crystal & space group & system & method & remark & result \\
\hline
monoclinic ZrO$_{2}$ & No. 14 & ruthenium substituting for zirconium, total magnetization (μB): 0 for q = -2, 1 for q = -3 & HSE06 hybrid DFT & a lower electronic state was found; one charge is never the lowest (negative U); such energies were too low in their lab check & vertical defect-to-conduction-band transition energy, initial charge -3 2.69 eV \\
m-HfO$_{2}$ & - & fluorine substituting for oxygen, at the O site with 3 Hf neighbors (average distance 2.08 Å), spin moment 1 μB in the 0 charge state and 0 μB in the -1 charge state & HSE06 hybrid DFT & such energies were too low in their lab check & vertical defect-to-conduction-band transition energy, initial charge -1 0.85 eV \\
α-quartz SiO$_{2}$ & No. 154 & carbon substituting for oxygen, overall spin moment 1 μB when the defect charge is +1, 2 μB when it is 0, metastable arrangement when it is 0 & HISS & one charge is never the lowest (negative U); such values missed their lab check & vertical defect-to-conduction-band transition energy, initial charge 0 5.95 eV; vertical photoluminescence energy for hole capture at charge 0 3.03 eV \\
hexagonal La$_{2}$O$_{3}$ & - & zirconium substituting for lanthanum, overall spin moment 0 μB when the defect charge is +1, 1 μB when it is 0, metastable arrangement when it is +1 & HSE06 hybrid DFT & such energies were too low in their lab check & vertical defect-to-conduction-band transition energy, initial charge 0 1.62 eV \\
In1 P1 & - & missing phosphorus atom, total magnetization (μB): 1 for q = 0, 0 for q = -1 & HSE06 hybrid DFT & one charge is never the lowest (negative U); such energies were too low in their lab check & vertical defect-to-conduction-band transition energy, initial charge -1 0.77 eV; vertical photoluminescence energy for hole capture at charge -1 0.58 eV \\
β-Si$_{3}$N$_{4}$ & - & interstitial nitrogen, overall spin moment 0 μB when the defect charge is -1, 1 μB when it is -2, metastable arrangement when it is -1 & DD-r2SCAN & one charge is never the lowest (negative U); such values missed their lab check & vertical defect-to-conduction-band transition energy, initial charge -2 4.63 eV; vertical photoluminescence energy for hole capture at charge -2 2.33 eV \\
4H-SiC & - & platinum interstitial, total magnetization (μB): 1 for q = -1, 0 for q = -2 & DD-r2SCAN & such values missed their lab check & vertical defect-to-conduction-band transition energy, initial charge -2 0.88 eV; vertical photoluminescence energy for hole capture at charge -2 2.62 eV \\
beta-Ga$_{2}$O$_{3}$ & - & tungsten substituting for gallium, at the Ga site with 6 O neighbors (average distance 2.00 Å), spin moment 2 μB in the +1 charge state and 3 μB in the 0 charge state & r2SCAN meta-GGA & one charge would lose its carrier to a band; such energies were too low in their lab check & vertical defect-to-conduction-band transition energy, initial charge 0 0.66 eV \\
Ga1 In1 O4 Zn1 & No. 10 & defect pair of gallium on the zinc site and a missing oxygen atom, cation-ordered structure, O site coordinated by 3 In + 1 Zn, average distance 2.12 Å, total magnetic moment 1 μB for q = +2 and 0 μB for q = +1, metastable configuration for q = +1 & HSE06 hybrid DFT & one charge is never the lowest (negative U); the pair isn't bound at some charges; such energies were too low in their lab check & vertical defect-to-conduction-band transition energy, initial charge +1 2.44 eV; vertical photoluminescence energy for hole capture at charge +1 0.58 eV \\
Ga1 N1 & - & tungsten interstitial, overall spin moment 2 μB when the defect charge is +2, 1 μB when it is +1, metastable arrangement when it is +1 & HSE06 hybrid DFT & such energies were too low in their lab check & vertical defect-to-conduction-band transition energy, initial charge +1 0.97 eV; vertical photoluminescence energy for hole capture at charge +1 2.25 eV \\
Al1 N1 & - & silicon substituting for aluminum, total magnetization (μB): 1 for q = 0, 0 for q = -1 & HSE06 hybrid DFT & one charge is never the lowest (negative U); such energies were too low in their lab check & vertical defect-to-conduction-band transition energy, initial charge -1 2.09 eV; vertical photoluminescence energy for hole capture at charge -1 3.50 eV \\
Hf1 O4 Zr1 & No. 7 & cobalt substituting for hafnium, overall spin moment 2 μB when the defect charge is +1, 3 μB when it is 0, metastable arrangement when it is 0 & r2SCAN meta-GGA & the same atoms are lower as another defect; a lower electronic state was found; the host also self-traps holes; such energies were too low in their lab check & vertical optical transition energy for hole ionization at q = +1 1.64 eV \\
α-Al$_{2}$O$_{3}$ & No. 167 & iridium substituting for aluminum, total magnetization (μB): 1 for q = -1, 2 for q = -2 & HSE06 hybrid DFT & one charge is never the lowest (negative U); the spin is unsure; such energies were too low in their lab check & vertical defect-to-conduction-band transition energy, initial charge -2 2.87 eV; vertical photoluminescence energy for hole capture at charge -2 5.24 eV \\
Si & - & germanium interstitial, total magnetization (μB): 0 for q = +2, 1 for q = +1 & HISS & one charge is never the lowest (negative U); such values missed their lab check & vertical defect-to-conduction-band transition energy, initial charge +1 0.74 eV; vertical photoluminescence energy for hole capture at charge +1 0.68 eV \\
As1 Ga1 & - & missing arsenic atom, total magnetization (μB): 1 for q = 0, 0 for q = -1 & HSE06 hybrid DFT & one charge is never the lowest (negative U); such energies were too low in their lab check & vertical defect-to-conduction-band transition energy, initial charge -1 1.13 eV; vertical photoluminescence energy for hole capture at charge -1 0.22 eV \\